First-principles data

Ru3Ir2NiAl2 (P4/mmm) by PBEsol -> bulk elastic modulus 264 GPa
Y2CSe (R-3m) by r2SCAN -> bulk elastic modulus 103 GPa
Li2Hf3ZrN6 (Cm) by PET-OMat-S (machine-learned potential) -> bulk elastic modulus 130 GPa
NaMn3O6 (C2/m) by MACE-MPA-0 (machine-learned potential) -> bulk elastic modulus 75 GPa